{"compound": "bare W(110) surface relative to amorphous SiO₂ with 4.1 OH nm⁻²", "system": "initial uptake of (benzene)(1,3-cyclohexadiene)ruthenium with no inhibitor, p_precursor = 10 Pa", "method": "transition-state theory on r2SCAN+rVV10 (no better than guessing on published processes)", "remark": "this method missed its lab check on sticking probabilities; first steps on ideal surfaces, not a film's selectivity; one patch of a glass that a learned potential made; the limits are for a further step that takes 1 s or no time; the slab has a lower form; this approach missed its lab check on selectivity; uptake on SiO2 may be too low; uptake on W(110) may be too high", "log10 uptake-rate ratio, W(110) over SiO₂, at 150 °C (lower bound)": 1.6, "log10 uptake-rate ratio, W(110) over SiO₂, at 250 °C (lower bound)": 2.3, "log10 uptake-rate ratio, W(110) over SiO₂, at 350 °C (lower bound)": 2.8, "upper limit of log10(R_W(110)/R_SiO₂) for uptake at 150 °C": 4.2, "upper limit of log10(R_W(110)/R_SiO₂) for uptake at 250 °C": 7.1, "upper limit of log10(R_W(110)/R_SiO₂) for uptake at 350 °C": 9.0}